With HSE06-D3(BJ)//r2SCAN+rVV10, we obtain for the reaction SiH3CH3(g) → SiH2CH3* + H* (dissociative adsorption; SiH2CH3 goes to the C atom and H to the Si atom) at two bonded surface atoms (bare Si and bare C) on otherwise H-covered 4H-SiC(11-20) (1.07 nm² cell) (remark: r2SCAN+rVV10 missed its lab check on barriers) an E_a (from the adsorbed state) of 0.20 eV, a transition-state energy relative to the separated reactants of -0.53 eV, a reverse barrier height of 2.45 eV and an overall E_a (max. rise from any state to a later state) of 0.20 eV.

Calculations on the etch step (*NH)(*O)Si(OH)2 + H2O(g) + H2O(g) → (*O)Si(OH)3 + *NH2 + H2O(g) (H2O breaking the Si-N back bond, with a second H2O as the proton's relay; once the site has reacted with 1 H2O) on amorphous Si2N2O surface with 1.7 NH2/nm², 3.4 OH/nm² and 3.4 NH/nm² (at the Si that starts bonded to O at 1.62, O at 1.63, O at 1.66 and N at 1.71 Å, whose 1.71 Å bond breaks, 1.18 nm² cell) with rev-vdW-DF2//r2SCAN+rVV10 (remark: r2SCAN+rVV10 missed its lab check on barriers; a higher saddle may lie on the way; its edge-sharing tetrahedra may be unusually reactive; one patch of a glass that a learned potential made; one site of one small amorphous model; the surface is metastable, as it has a lower form) yield an energy barrier from the adsorbed reactants to the transition state of 2.04 eV, a transition-state energy relative to the separated reactants of 0.54 eV, a reverse barrier from the adsorbed products of 0.39 eV and a ΔE_overall (maximum of later-state minus earlier-state energy, incl. desorption) of 2.24 eV.